Calculated properties

AlAgSiS<sub>4</sub> in I-4, tetragonal, nickel-for-aluminum substitution (Ni<sub>Al</sub>), 1 of 5 replaced
functional: DFT-r2SCAN
substitution energy E<sub>sub</sub>: 3.06 eV

Zn<sub>2</sub>SrP<sub>2</sub> in I4/mmm, tetragonal, aluminum-for-zinc substitution (Al<sub>Zn</sub>), 1 of 10 replaced
functional: DFT (LDA)
remark: doubtful: it includes the strain energy of another functional's geometry
substitution energy E<sub>sub</sub>: 0.02 eV

Cu in Fm-3m, Rh substituting for Cu, 1 in 27
functional: DFT-HSE06
remark: doubtful: it includes the strain energy of another functional's geometry
substitution energy E<sub>sub</sub>: -0.38 eV

GeSi<sub>3</sub>C<sub>3</sub>Sn in C2, monoclinic, nitrogen-for-carbon substitution (N<sub>C</sub>) (site 4 of 4), 1 of 12 replaced
functional: DFT-r2SCAN
substitution energy E<sub>sub</sub>: -0.01 eV

In7NP3As3 in Imm2, Ga substituting for In (site 7 of 7), 1 in 14
functional: DFT-r2SCAN
substitution energy E<sub>sub</sub>: -0.18 eV

ordered NbNiGe<sub>0.5</sub>Si<sub>0.5</sub> in P4mm, tetragonal, molybdenum-for-niobium substitution (Mo<sub>Nb</sub>) (next to 4 Ge, 4 Nb, 4 Ni and 1 Si), 1 of 8 replaced
functional: MACE-MPA-0 (machine-learned potential)
substitution energy E<sub>sub</sub>: 0.89 eV

MgP<sub>2</sub> in Pna2<sub>1</sub>, orthorhombic, selenium-for-phosphorus substitution (Se<sub>P</sub>) (site 2 of 2), 1 of 16 replaced
functional: DFT (LDA)
remark: doubtful: it includes the strain energy of another functional's geometry
substitution energy E<sub>sub</sub>: 0.52 eV

ordered Sn<sub>0.25</sub>Ge<sub>0.75</sub> in P-1, triclinic, phosphorus-for-tin substitution (P<sub>Sn</sub>) (next to 2 Ge and 2 Sn), 1 of 8 replaced
functional: DFT-PBEsol
remark: doubtful
substitution energy E<sub>sub</sub>: 0.08 eV

HfTeSe<sub>4</sub>, sulfur-for-selenium substitution (S<sub>Se</sub>) (next to 2 Hf and 1 Te) in a sheet, 1 of 24 replaced
functional: DFT-HSE06
remark: doubtful: it includes the strain energy of another functional's geometry
substitution energy E<sub>sub</sub>: -0.15 eV

YSc2Pd4Zn in R-3m, Lu substituting for Y, 1 in 4
functional: DFT-r2SCAN
substitution energy E<sub>sub</sub>: -0.11 eV

Hf<sub>3</sub>S<sub>5</sub>Te in P3m1, trigonal, iodine-for-sulfur substitution (I<sub>S</sub>) (site 3 of 5), 1 of 20 replaced
functional: HSE06+D3(BJ)
substitution energy E<sub>sub</sub>: 1.14 eV

BiY<sub>3</sub>O<sub>6</sub> in R-3, rhombohedral, lanthanum-for-yttrium substitution (La<sub>Y</sub>), 1 of 12 replaced
functional: DFT-r2SCAN
substitution energy E<sub>sub</sub>: 0.46 eV